Calculated properties

Compound & Symmetry & Case & Theory & Computed band gap [eV] & measured \\
\hline
monoclinic InSe & - & - & GW (G0W0@PBE) & 1.0 & InSe (rhombohedral, R3m): band gap 1.32 eV (indirect) \\
La2SSe2 & P-6m2 & -1.5% biaxial strain in the (10-10) plane, other dimensions held & PBEsol & 1.2 & - \\
AlGa3Sb4 & P-43m & - & HSE06 & 0.6 & - \\
CsCuO & I4/mmm & - & r²SCAN & 1.3 & - \\
β-Si3N4 & - & - & LDA & 4.1 & Si3N4 (amorphous): band gap 5.0 eV (stoichiometric) \\
ZrTi3O8 & P2 & +1.6% uniaxial strain along [001] & HSE03 & 4.0 & - \\
beta-cristobalite SiO2 & I-42d & +1% biaxial strain in the (001) plane & GLLB-SC & 10.1 & unstrained SiO2 (phase not stated): band gap 8.8 eV \\
1T-PtS2 & - & - & HSE06 & 1.2 & band gap 0.95 eV (layer-type structure) \\